DFT results

We ran r2SCAN on OV (Pmmn, no. 59) (temperature: 300, grain: 20) and found that its four-phonon (4ph) share of scattering among the phonons responsible for heat transport at 300 K from the Peierls–Boltzmann equation in r2SCAN is 5.9 % and its cutoff MFP giving half of the total lattice thermal conductivity at 300 K by the BTE with the r2SCAN meta-GGA is 53.9 nm.
When CoO₃Zn₂ (Imm2, no. 44) (temperature: 300) is calculated with r2SCAN, the four-phonon (4ph) share of scattering among the phonons responsible for heat transport at 300 K from the Peierls–Boltzmann equation in r2SCAN is 17.0 %, the cutoff MFP giving half of the total lattice thermal conductivity at 300 K by the BTE with the r2SCAN meta-GGA is 154.7 nm and the r2SCAN gain in phonon thermal conductivity at 300 K with all elements monoisotopic is 7.1 %.
When breathing pyrochlore Cr₄CuInS₈ (temperature: 300) is calculated with r2SCAN, the four-phonon (4ph) share of scattering among the phonons responsible for heat transport at 300 K from the Peierls–Boltzmann equation in r2SCAN is 6.1 % and the cutoff MFP giving half of the total lattice thermal conductivity at 300 K by the BTE with the r2SCAN meta-GGA is 127.3 nm.
When MnGa2GeN4 (I-42m) (temperature: 300) is calculated with r²SCAN+rVV10, the four-phonon (4ph) share of scattering among the phonons responsible for heat transport at 300 K from the Peierls–Boltzmann equation in r2SCAN is 4.4 % and the cutoff MFP giving half of the total lattice thermal conductivity at 300 K by the BTE with the r2SCAN meta-GGA is 357.1 nm.